Compound	System	Theory	Remark	Stable charge with the Fermi level at the VBM of amorphous InGaZnO4 [e]	Stable charge with the Fermi level at the CBM of amorphous InGaZnO4 [e]
oxygen vacancy with adjacent nitrogen substitution (2 N for 2 O) close to the interface of amorphous SiO2 on amorphous InGaZnO4 (model 2)	0.5 Å into the a-InGaZnO4 from interface 1	hybrid DFT (HSE06)	one site in one model; shallow levels aren't counted	3	0.00
near-interface O vacancy with 2 N substituted for 2 O beside it, for amorphous Al2O3 on amorphous InGaZnO4	1.5 Å into the a-InGaZnO4 from interface 1	HISS	one site in one model; shallow levels aren't counted; the defect moves or rebonds away from this site	4	0.00
V_O + S near the interface of a-HfO2 on a-InGaZnO4	0.8 Å into the a-InGaZnO4 from interface 1	HISS	one site in one model; shallow levels aren't counted; the passivant doesn't stay bonded at the defect; includes a wider rearrangement of the stack	4	0.00